tetragonal (P42/nmc) ZrO2 with Ge on 25% of the cation sites, stress-free, one quasi-random Zr24Ge8O64 cell | DFT (PBEsol) (remark: not checked against measurements; the tetragonal cell is distorted, and is tetragonal only on average) | average high-frequency dielectric constant ε∞ 5.27
MoO₂Br on the (111) surface of molybdenum | detailed balance with unit sticking on r²SCAN+rVV10//rev-vdW-DF2 (remark: the same calculation in rev-vdW-DF2 missed its lab check on binding energies) | lg(k_des/s⁻¹) at T = 200 °C -60.2 | lg(k_des/s⁻¹) at T = 300 °C -46.4 | lg(k_des/s⁻¹) at T = 400 °C -36.7
low-density a-InGaZnO₄ model with ρ = 5.53 g·cm⁻³, In atom (with a share of the trapped electrons; neighbours O at 2.08, 2.16, 2.38 and 2.40 Å; nearest metal Ga at 2.76 Å; 1.81 Å from the defect) at an O vacancy (charge 0; the missing O was bonded to 2 In and 2 Ga; nearest metals Ga at 1.7 Å, In at 1.8 Å, In at 2.4 Å, Ga at 2.5 Å and In at 3.3 Å) | r2SCAN meta-GGA (remark: such values missed their lab check, which had only other elements; a learned potential made the glass) | ¹¹⁵In NMR quadrupolar coupling parameter C_Q -325 MHz | EFG tensor asymmetry 0.45
gaseous In(HCOO)Cl2 | ωB97X-D3(BJ) | net dipole moment 2.30 D
SiC (space group P63mc), 4H polytype, in compression along [10-10], other stresses relaxed | r2SCAN meta-GGA | lateral strain in the [1̄21̄0] direction at 12% axial compression 4.3 % | lateral strain in the [1̄21̄0] direction at 14% axial compression 5.6 % | lateral strain in the [1̄21̄0] direction at 16% axial compression 7.4 % | lateral strain in the [1̄21̄0] direction at 16.6% axial compression 7.9 % | lateral strain in the [1̄21̄0] direction at 17.3% axial compression 8.8 % | lateral strain in the [1̄21̄0] direction at 18% axial compression 9.6 %
monoclinic (P21/c) HfO2 with Al on 12.5% of the cation sites and compensating vacancies on 3.12% of the O sites, clamped to the polar phase's (111) plane at +2% biaxial strain, in its own lowest orientation, one quasi-random Hf28Al4O62 cell | r²SCAN+rVV10 (remark: not checked against measurements; the monoclinic phase is strongly distorted) | calculated energy band gap (counting any defect levels) 4.3 eV
CH₃/H/Si₀.₅Ge₀.₅(100)-(2×1) with 1 ML H, i.e. one H per surface dimer atom, molecular adsorbate, areal density 0.82 nm⁻² | HSE06-D3//r²SCAN+rVV10 (remark: not checked against measurements; one random arrangement of the alloy; at best metastable, as a reacted form is lower in r2SCAN+rVV10; a bond of the surface opens) | energy of adsorption, negative when adsorption is favorable -1.35 eV
monoclinic HfO₂ (space group P2₁/c, monoclinic), point defect Mo_Hf, charge -1, spin 3/2, about C1 symmetry, nucleus: Hf with 7 O at 2.03 to 2.24 Å, 3.35 Å from the atom with the most spin | PBEsol on HSE06 geometries (remark: hardly checked against measurements for such a metal; the isotropic part lacks core polarization) | A_iso(¹⁷⁷Hf) 5.68 MHz | ¹⁷⁷Hf anisotropic hyperfine parameter b (A∥ = a + 2b) -0.26 MHz
HfN (space group Fm3̄m, cubic), Ni diffusion by exchange with a vacancy, replacing hafnium, with a hafnium-site vacancy as its partner | r2SCAN meta-GGA | Q_Bader(Ni), lowest-energy state 0.30 e | local magnetic moment on Ni in the most stable configuration 0.0 μ_B | relaxation volume in the lowest-energy state -1.4 Å^3 | minimum Ni-N distance in the ground state 1.85 Å
clean NiSi(010) (Pnma setting, b the shortest axis), Cl atom (in AlCl2; bonded to Al) of reacted AlMeCl2 (split into AlCl2 (on Ni and Si) and CH3 (on Si)), surface coverage 0.89 nm⁻² | RPBE ΔSCF on r²SCAN+rVV10 geometries (remark: its lab check passed, but had no case like this; the thin slab distorts; the surface is metastable, as it has a lower form; other products may be lower) | Cl 2p3/2 BE (vs. EF, one-point calibration to experiment) 198.45 eV
rutile TiO2 with 1 Hf for Ti in 8 formula units, (001) film at -2% biaxial strain, space group C2/m, the ideal rutile cell's axes a ≤ b | PBEsol on r²SCAN+rVV10 geometries (remark: not checked against measurements) | average Born effective charge of O along the a axis -3.13 e | average Born effective charge of O along the b axis -3.13 e | ⟨Z*cc⟩ of O -3.66 e
AgCl(PH₃)(g) dissociating to AgCl(g) and PH₃(g) | ωB97M-V//ωB97X-D3(BJ) (remark: not checked against measurements) | bond dissociation energy at 0 K 1.23 eV
zircon-type HfSiO₄, V_O-V_O associate, charge -1, spin 1/2, about C1 symmetry, nucleus: O with 1 Si at 1.62 Å and 2 Hf at 2.23 to 2.27 Å, 2.27 Å from the atom with the most spin | HSE06 hybrid DFT (remark: this charge is never the stable one) | net p-electron spin within the atom's projector augmented-wave sphere 0.006 electrons
O₂CH⁻ + TaCl₄ fragmentation channel in DEA to gaseous TaCl₄(O₂CH) | PBE0-D3(BJ)//ωB97X-D3(BJ) (remark: not checked against measurements) | 0 K thermochemical limit for the reaction 0.72 eV
aluminum incorporated at one Sc lattice site 2.6 Å beneath the ScSi(010) surface (Sc-terminated), axes c < a < b | r²SCAN+rVV10 on rescaled rev-vdW-DF2 geometries (remark: the same calculation in rev-vdW-DF2 missed its lab check on pure metals) | E_f(Al_Sc) with respect to solid Al and Sc 2.74 eV
In-doped wurtzite AlN with In on 8.33% of cation sites, (0001) growth plane, -2% biaxial strain, disorder represented by a single quasi-random Al₄₄In₄N₄₈ supercell | r²SCAN+rVV10 (remark: not checked against measurements) | unit-cell dimension a 3.076 Å | c-axis lattice constant 5.092 Å